r²SCAN gives the (001) face of GeHoTi (space group P4/nmm) a surface energy σ of 0.83 J/m2. r²SCAN gives the (102) face of Ca$_{2}$GaGe$_{3}$Pt$_{4}$ (space group P$\bar{4}$m2) a surface energy σ of 1.01 J/m2.